Calculated properties

crystal & system & theory & remark & C$_{Q}$(⁷⁵As) [MHz] & η$_{Q}$ & local spin population from Voronoi analysis [electrons] & spin-up minus spin-down s occupation in the atom's PAW sphere [electrons] & site-projected net spin of p character (PAW sphere) [electrons] & d-projected spin magnetization within the atom's PAW sphere [electrons] \\
\hline
GaAs & H in an interstitial position adjacent to the As vacancy (H$_{\mathrm{i}}$–V$_{\mathrm{As}}$), charge +1, spin 1/2, about Cs symmetry, nucleus: As with 4 Ga at 2.44 to 2.46 Å, 2.46 Å from the atom with the most spin & HSE06 hybrid DFT & this charge is never the stable one & 16.5 & 0.79 & 0.072 & 0.006 & 0.030 & 0.002 \\